DFT results

Within r2SCAN on HSE06 geometries, a pair made of Hf-site Ti and Si-site Al in zircon-type HfSiO4 (charge 0, spin 1/2, about Cs symmetry, nucleus: O with 1 Al at 1.83 Å, 1 Ti at 2.12 Å and 1 Hf at 2.41 Å, with the most spin) is found to have an electric quadrupole interaction constant eQV_zz/h of O-17 of -12.0 MHz and an integrated spin magnetization in the atom's Voronoi volume of 0.749 electrons.
A pair made of the O self-interstitial and Hf-site Si in ordered Hf0.5Zr0.5O2 (Pc, #7) (polar orthorhombic phase, Hf and Zr in alternate (001) planes, charge +1, spin 1/2, about C1 symmetry, nucleus: O with 1 O at 1.31 Å, 1 Hf at 2.28 Å and 1 Zr at 2.31 Å, 1.31 Å from the atom with the most spin) was studied in DD-PBE0 on HSE06 geometries (remark: this charge is never the stable one), where its isotropic hyperfine interaction with the oxygen-17 nucleus equals -23.5 MHz, its A_dip(¹⁷O) (A∥ = A_iso + 2A_dip) equals -57.1 MHz, its electric quadrupole interaction constant eQV_zz/h of O-17 equals -15.1 MHz and its integrated spin magnetization in the atom's Voronoi volume equals 0.314 electrons.
The reaction H2(g) + Cl* → H* + HCl(g) (exchange with a surface group; the molecule's H atom bonds to the surface group's Cl atom, and the rest of the molecule stays on the surface) at a surface Al atom on otherwise clean AlSb(110) surface (H on an adjacent Sb, 1.61 nm² surface cell) was studied in transition-state theory on HSE06-D3(BJ)//r2SCAN+rVV10 (remark: not checked against measurements), where its log10 of the number of barrier crossings per second per free site from the gas at 1 Torr, 400 °C equals -8.8, its log10 of the number of barrier crossings per second per free site from the gas at 1 Torr, 550 °C equals -6.4 and its log10 of the number of barrier crossings per second per free site from the gas at 1 Torr, 700 °C equals -4.8.
Zn/Hf co-doped rocksalt Al0.67Sc0.33N with 8.33% Zn and 8.33% Hf on the cation sites (zero pressure, one Al24Sc16Hf4Zn4N48 SQS) was studied in r2SCAN+rVV10, where its unit-cell volume per cation site equals 19.66 Å^3.
Within r2SCAN on HSE06 geometries, a pair made of a H interstitial defect and Hf-site Sr in m-HfO2 (charge 0, spin 1/2, about C1 symmetry, nucleus: H with 1 O at 0.97 Å, 1 Hf at 2.36 Å and 1 Sr at 2.75 Å, part of the defect, 3.88 Å from the atom with the most spin) (remark: this charge is never the stable one) is found to have an A_iso(¹H) of -0.02 MHz, a T(¹H) (A∥ = A_iso + 2T) of 0.95 MHz and an integrated spin magnetization in the atom's Voronoi volume of 0.000 electrons.
An O atom (bonded to 2 Ga and 1 Zn; 3.25 Å from the defect) at an O vacancy (charge 0; the missing O was bonded to 2 Ga and 1 Zn; nearest metals Ga at 1.6 Å, Ga at 1.9 Å, Zn at 2.6 Å, Ga at 3.0 Å and Ga at 3.1 Å) in amorphous In-Ga-Zn oxide (In:Ga:Zn = 1:2:1) was studied in r2SCAN (remark: such values missed their lab check; a learned potential made the glass), where its ¹⁷O quadrupole coupling constant (C_Q) equals 5.37 MHz and its asymmetry η_Q of the quadrupole coupling tensor equals 0.59.
Within harmonic transition-state theory on rev-vdW-DF2, the reaction Cu(P(CH3)3)(acac)* + H* → Cu(P(CH3)3)* + Hacac* on Al/Cu-terminated θ-CuAl2(101) (Hacac: acetylacetone (enol), acac: acetylacetonate) (remark: this method missed its lab check on barriers; only an estimate, as no saddle converged) is found to have a log10 of the site-normalized forward rate constant in s⁻¹ at unit coverages, 200 °C of 5.1, a log10 of the site-normalized forward rate constant in s⁻¹ at unit coverages, 300 °C of 6.5, a log10 of the site-normalized forward rate constant in s⁻¹ at unit coverages, 400 °C of 7.4 and a log10(k_rev/s⁻¹) at 300 °C, per site at unit coverages of 6.8.
Within r2SCAN+rVV10//rev-vdW-DF2, AlH(CH3) on Al/Sc-terminated Al3Sc(111) with 5.2 preadsorbed I atoms/nm² (slab cell with a surface area of 1.16 nm²) (remark: the same calculation in rev-vdW-DF2 missed its lab check on clean surfaces; an adsorbed state may be short-lived) is found to have an adsorption energy penalty vs. the clean surface (positive = weaker binding) of 0.30 eV.
Within r2SCAN molecular dynamics, the recoil ejection of Al from the surface of bare Al2O3(0001) in the α phase (PKA: outermost Al, 3 Al-O bonds to the surface, polar angle 50° from the outward normal, random unblocked azimuth, 1.37 nm² cell, 0 K) (remark: not checked against measurements; it probably has to squeeze past another atom; a weaker kick sends it skimming sideways, and might free it in the end; from the kinematics of one elastic head-on hit from behind, so not a sputtering threshold) is found to have a minimum He ion energy needed to transfer the threshold recoil energy of 52.0 eV, a minimum Ne ion energy needed to transfer the threshold recoil energy of 23.9 eV, a minimum Ar ion energy needed to transfer the threshold recoil energy of 24.3 eV, a minimum Kr ion energy needed to transfer the threshold recoil energy of 31.7 eV, a minimum Xe ion energy needed to transfer the threshold recoil energy of 41.4 eV and a threshold incident electron energy E_th for knock-on ejection of 234 keV.
Within r2SCAN, Al2Pt (Fm-3m, #225) (fluorite structure, uniaxial compression along [100], other stress components relaxed) is found to have a separation r(Al–Al) of the neighboring atoms pulled apart most under compression to 10% strain of 3.061 Å.
The band of the torsion of OH bonded to Ga (one mode per cell) at the reacting site before the step O-H* + Si(OEt)4 → O-Si(OEt)3* + EtOH on amorphous InGaZnO4 with 6.9 OH/nm² (1.2 nm² per periodic cell) was studied in r2SCAN+rVV10 (remark: such values missed their lab check in r2SCAN+rVV10; one small patch, and a learned potential made the glass), where its harmonic vibrational wavenumber ν̃ equals 521 1/cm and its harmonic wavenumber with deuterium substituted for hydrogen equals 380 1/cm.
The band of the Al-N stretch of N bonded to Al and two C (one mode per cell) at the reacting site after the step Hf(NMe2)4 → Hf(NMe2)3* + NMe2* on uncovered AlN(10-10) (0.9 nm² per periodic cell) was studied in PBEsol (remark: the product may have lower forms), where its mean internuclear distance r of the bonds taking part in the stretch equals 1.893 Å.